Calculated properties

r²SCAN predicts that lanthanum niobate (LaNbO$_4$) [P2/c] has an E$_f$ of -3.4 eV/atom.